crystal & system & theory & remark & ΔG of the product complex vs. separated reactants (25 °C) [kJ/mol] \\
\hline
the aqueous cleavage of the Si-C bond of SiF3-CH2SiH3 (a cluster model of SiC or SiCO) by water & 3 further explicit waters, in pure water, associative path & ωB97M-V/SMD//B3LYP-D4 & this method missed its lab check & -57.0 \\
aqueous cleavage of the Si-O bond of SiH(SiH3)2-OH (a cluster model of silicon) by F⁻ & associative attack at 1 molar etchant, with 3 more water molecules included explicitly & r²SCAN-D4/SMD//B3LYP-D4 & this method missed its lab check & 83.4 \\
Si–O bond cleavage in SiH₃-OH by F⁻ in aqueous solution & associative attack at 1 molar etchant, with 3 more water molecules included explicitly & ωB97M-V/C-PCM//B3LYP-D4 & this method missed its lab check & 86.2 \\
reaction of Si(OH)₃–OSiH₃ (model compound for SiO₂) with H₃PO₄ and the H₃O⁺ ion that cleaves the Si–O linkage in water & 3 extra explicit H2O, [preassociated etchant] = 1 M, associative mechanism & LC-ωPBE-D3(BJ)/SMD//B3LYP-D4 & this method missed its lab check & 36.3 \\
aqueous scission of the Si-Si bond in Si(OH)₂-Si by water, assisted by NH₃, on the edge of a 10-atom silicon cage terminated with H, a cluster model of Si (100) & associative attack at 1 molar etchant, with 3 more water molecules included explicitly & ωB97M-V/C-PCM//B3LYP-D4 & this method missed its lab check & -62.4 \\
hydrolysis of the Si–O bond in SiF₃-OSn(OH)₃ (tin silicate cluster model) by water in aqueous solution & in neat water with 3 additional explicit waters, associative route & r²SCAN-D4/SMD//B3LYP-D4 & this method missed its lab check; includes the metal's uptake of water; the metal may hold too few waters; forms with a further bridge, which can be much lower, were left out & -44.2 \\
the aqueous cleavage of the Si-Si bond of Si(OH)3-SiH(SiH3)2 (a cluster model of silicon) by F⁻ & 3 further explicit waters, etchant at 1 mol/L, associative path & ωB97M-V/C-PCM//B3LYP-D4 & this method missed its lab check & -73.6 \\
Si-Si bond cleavage in Si(SiH₃)₂(OH)-SiH₃ (a cluster model of silicon) by OH⁻ in aqueous solution & associative attack at 1 molar etchant, with 4 more water molecules included explicitly & ωB97M-V/C-PCM//B3LYP-D4 & this method missed its lab check & -102.3 \\
H₃PO₄-assisted aqueous hydrolysis of the Si-O bond of SiF₃-OGe(OH)₃ (a cluster model of SiGe's oxide) & associative attack at 1 molar etchant, with 3 more water molecules included explicitly & ωB97M-V/C-PCM//B3LYP-D4 & this method missed its lab check & 25.5 \\
attack of H₃PO₄ on SiF₃-OHf(OH)₃ (a cluster representing hafnium silicate) that breaks the Si–O bond in water & associative attack at 1 molar etchant, with 3 more water molecules included explicitly & PBE0-D3(BJ)/SMD//B3LYP-D4 & this method missed its lab check; includes the metal's uptake of water; the metal may hold too few waters; forms with a further bridge, which can be much lower, were left out & -21.5 \\
Si-N scission by HO₂⁻(aq) (no O-O scission in the anion, SiCN modeled as the cluster Si(CH₂SiH₃)(OH)₂-NHSiH₃) & associative attack at 1 molar etchant, with 3 more water molecules included explicitly & ωB97M-V/C-PCM//B3LYP-D4 & this method missed its lab check & -20.5 \\
the aqueous cleavage of the Y-O bond of Y(OH)2(H2O)-OY(OH)2(H2O) (a cluster model of Y2O3) by HCl & 3 further explicit waters, etchant at 1 mol/L, its parts already together, a path on which the metal first binds the new group & PBE0-D3(BJ)/SMD//B3LYP-D4 & this method missed its lab check; includes the metal's uptake of water; the metal may hold too few waters; forms with a further bridge, which can be much lower, were left out & -96.2 \\
Ga(OH)₂(H₂O)–PH₂ + H₃O⁺(aq) (Ga–P acid hydrolysis, GaP cluster model) & etchant 1 mol dm⁻³, 1 additional explicit solvent water, hydrolytic cleavage & r²SCAN-D4/SMD//B3LYP-D4 & this method missed its lab check; includes the metal's uptake of water; the metal may hold too few waters; with so few waters the separated reactants lie too high, so the etchant seems too reactive & -14.1 \\
Si-Si bond cleavage in Si(SiH₃)(OH)₂-SiH₃ (a cluster model of silicon) by HF₂⁻ in aqueous solution & associative attack at 1 molar etchant, with 6 more water molecules included explicitly & r²SCAN-D4/SMD//B3LYP-D4 & this method missed its lab check & -105.0 \\
Sn-O bond breaking by HF₂⁻(aq) in SnO₂ modeled as a Sn(OH)₂F-OSn(OH)₃ cluster & 3 additional explicit waters, etchant concentration 1 mol/L, via initial coordination of the entering group to the metal & LC-ωPBE-D3(BJ)/SMD//B3LYP-D4 & this method missed its lab check; includes the metal's uptake of water; the metal may hold too few waters; forms with a further bridge, which can be much lower, were left out & -149.8 \\
aqueous cleavage of the Ge-Ge bond of Ge(OGeH3)3-GeH3 (a cluster model of germanium under its native oxide) by F⁻ & associative attack at 1 molar etchant, with 3 more water molecules included explicitly & r²SCAN-D4/SMD//B3LYP-D4 & this method missed its lab check & 12.1 \\
Si–N bond-breaking reaction of Si(NHSiH₃)₂(NH₂)-NHSiH₃ (a cluster representing silicon nitride) with HF and H₃PO₄ in water & 3 extra explicit H2O, [preassociated etchant] = 1 M, associative mechanism & PBE0-D3(BJ)/SMD//B3LYP-D4 & this method missed its lab check & -86.3 \\
aqueous-phase reaction Si(OH)₃-Si(GeH₃)₃ + F⁻ (Si–Si cleavage, SiGe cluster model) & associative attack at 1 molar etchant, with 3 more water molecules included explicitly & ωB97M-V/C-PCM//B3LYP-D4 & this method missed its lab check & -67.9 \\
Si-Si bond cleavage in Si(OH)₃-SiH₂SiH₃ (a cluster model of silicon) by OH⁻ in aqueous solution & associative attack at 1 molar etchant, with 3 more water molecules included explicitly & DLPNO-CCSD(T)/CBS//B3LYP-D4 plus ωB97M-V/SMD solvation & this method missed its lab check & -112.8 \\
the aqueous cleavage of the Ge-Ge bond of Ge(OH)3-GeH3 (a cluster model of germanium) by F⁻ with NH4⁺ & 3 further explicit waters, etchant at 1 mol/L, its parts already together, associative path & r²SCAN-D4/SMD//B3LYP-D4 & this method missed its lab check & 40.6 \\
reaction of GeH₃-OH with HF in water that breaks the Ge-O bond & associative attack at 1 molar etchant, with 3 more water molecules included explicitly & DLPNO-CCSD(T)/CBS//B3LYP-D4 plus ωB97M-V/SMD solvation & this method missed its lab check & 12.9 \\
Si–O scission by H₂F₃⁻(aq) in Si(OH)₃-OPO(OH)₂ (PSG cluster model) & associative attack at 1 molar etchant, with 3 more water molecules included explicitly & LC-ωPBE-D3(BJ)/SMD//B3LYP-D4 & this method missed its lab check & -33.4 \\
Ga–As bond cleavage in Ga(OH)₂(H₂O)-AsH₂ (a cluster model of GaAs) by H₃PO₄ in aqueous solution & 3 additional explicit waters, etchant concentration 1 mol/L, via initial coordination of the entering group to the metal & ωB97M-V/C-PCM//B3LYP-D4 & this method missed its lab check; includes the metal's uptake of water; the metal may hold too few waters & -8.9 \\
silicon nitride Si-N scission by HF₂⁻ with NH₄⁺ (aqueous, cluster model Si(OH)₃-NHSi(OH)₃) & 3 extra explicit H2O, [preassociated etchant] = 1 M, associative mechanism & LC-ωPBE-D3(BJ)/SMD//B3LYP-D4 & this method missed its lab check & -31.5 \\